First-principles data

r2SCAN meta-GGA gives Ti3Fe3GaSi2 (P-62m) a bulk modulus of 146 GPa. r2SCAN meta-GGA predicts that CaNiPd₆ intermetallic (Fm3̄m, #225) has a bulk modulus of 140 GPa. r2SCAN meta-GGA predicts that YIn(BO₃)₂ (R3̄, #148) has a bulk modulus of 160 GPa. r²SCAN+rVV10 predicts that AgSbO₂(OH)₂ (P2₁/c, #14) has a bulk modulus of 89 GPa. r²SCAN+U+rVV10 predicts that Sr₃Co₂O₅(OH)₂·2H₂O (C2, #5) has a bulk modulus of 65 GPa. r²SCAN+rVV10 gives Rb₂PdCr₂Te₂Se₂ (Fmm2, #42) a bulk modulus of 22 GPa. r²SCAN+U predicts that YMo₃(BO₃)₄ (R32, #155) has a bulk modulus of 174 GPa. r2SCAN meta-GGA gives Cs₄SiTe₄ (P4̄3m, #215) a bulk modulus of 10 GPa. r2SCAN meta-GGA gives ordered P₂Se₀.₇₅S₄.₂₅ (C2, #5) a bulk modulus of 11 GPa. r2SCAN meta-GGA predicts that orthorhombic LaInO₃ has a bulk modulus of 159 GPa. r²SCAN+U gives Li₂Zn₆FeAlO₈(CO₃)₂ (Pc, #7) a bulk modulus of 110 GPa. r2SCAN meta-GGA predicts that ZnBe3WN4 (R3m) has a bulk modulus of 246 GPa. r2SCAN meta-GGA predicts that HgMnS₂ (mercury manganese sulfide) (I4̄2d, #122) has a bulk modulus of 59 GPa. r2SCAN meta-GGA predicts that Cr₃Ru₁₃Si₁₆ (chromium ruthenium silicide) (R3, #146) has a bulk modulus of 214 GPa. r2SCAN meta-GGA gives Co₃Zn intermetallic (Pm3̄m, #221) a bulk modulus of 170 GPa. r2SCAN meta-GGA gives Bi₂Cd₅O₈ (bismuth cadmium oxide) (I4/mmm, #139) a bulk modulus of 130 GPa. r2SCAN meta-GGA gives CsRbAg2(NO3)2F2 (P-6m2) a bulk modulus of 34 GPa. r2SCAN meta-GGA predicts that La2Fe3O7 (P21) has a bulk modulus of 108 GPa. r²SCAN+U gives SrCaCrTiO₆ (P4₂/n, #86) a bulk modulus of 191 GPa. r2SCAN meta-GGA gives Ta₃BC₂ (I4₁/amd, #141) a bulk modulus of 318 GPa. r2SCAN meta-GGA predicts that AgMg₂(PO₄)₂ (P2₁/c, #14) has a bulk modulus of 87 GPa. r²SCAN+U gives SrGdMnCrO₆ (P2₁, #4) a bulk modulus of 188 GPa. r²SCAN+rVV10 predicts that rhombohedral Bi has a bulk modulus of 35 GPa. When it is measured, the bulk modulus is 32 GPa (298 K). r2SCAN meta-GGA gives Cr3Be3C (Fd-3m) a bulk modulus of 161 GPa.